First-principles data

Q: What does r2SCAN+rVV10 give for the reaction Si-H + H2O → Si-OH + H2 of one molecule with one Si-H bond in hydrogenated amorphous silicon carbonitride (SiCN:H) with 39% H (modelled as Si36N22C28H54) (at one 1.5 Å bond picked for a low transition state, with the attacked Si bonded to 1 H, 1 N and 2 C, and the leaving H to 1 Si, in the product) (remark: the glass is a bond-switching model)?
A: The Bader charge on the attacked Si atom is 2.99 e and the atoms-in-molecules (AIM) net charge of the molecule's oxygen is -1.45 e.

Task: estimate the r2SCAN+rVV10 result for the reaction Si-O + H2S → Si-SH + H-O of one molecule with one Si-O bond in OSG network (SiCOH) of composition Si27C18O45H54 with 1.5 silicon atoms per CH3 group (in the transition state, for a 1.63 Å bond chosen as representative, where the Si under attack is bound to 3 O and 1 C and the departing O to 2 Si at 148° to the bond) (remark: the glass is a bond-switching model).
Answer: Bader charge on the attacked Si atom 3.00 e, net Bader charge on the departing O -1.53 e, atoms-in-molecules (AIM) net charge of the molecule's sulfur -0.51 e and Bader charge on the transferred H atom 0.59 e

Q: What does r2SCAN+rVV10 give for the reaction Si-O + H2O → Si-OH + H-O of one molecule with one Si-O bond in normal-density amorphous SiO2 generated by bond switching (in the product structure for one 1.63 Å bond of the attacked SiO4 unit, selected for low transition-state energy, the leaving O bridging 2 Si at an angle of 130°) (remark: the glass is a bond-switching model)?
A: The Bader charge on the attacked Si atom is 3.26 e, the net Bader charge on the departing O is -1.50 e, the atoms-in-molecules (AIM) net charge of the molecule's oxygen is -1.48 e and the Bader charge on the transferred H atom is 0.69 e.

Task: estimate the r2SCAN+rVV10 result for the reaction Si-H + HF → Si-F + H2 of one molecule with one Si-H bond in a-SiCN:H (21 at.% H, Si46N32C26H28) (at one 1.49 Å bond picked as typical, with the attacked Si bonded to H at 1.49, N at 1.80, C at 1.88 and C at 1.96 Å, and the leaving H to 1 Si, with the molecule beside it, before it reacts) (remark: the glass is a bond-switching model).
Answer: Bader charge on the attacked Si atom 2.76 e, net Bader charge on the departing H -0.64 e, atoms-in-molecules (AIM) net charge of the molecule's fluorine -0.80 e and Bader charge on the transferred H atom 0.66 e

Q: What does r2SCAN+rVV10 give for the reaction Si-CH3 + HF → Si-F + CH4 of one molecule with one Si-CH3 bond in Si40C44H60 model of a-SiC:H at 42 at% H (at one 1.88 Å bond picked as typical, with the attacked Si bonded to 4 C, and the leaving C to 3 H and 1 Si at angles of 106°, 108° and 120° to the bond, at the transition state) (remark: the glass is a bond-switching model)?
A: The Bader charge on the attacked Si atom is 2.70 e, the net Bader charge on the departing C is -0.44 e, the atoms-in-molecules (AIM) net charge of the molecule's fluorine is -0.78 e and the Bader charge on the transferred H atom is 0.33 e.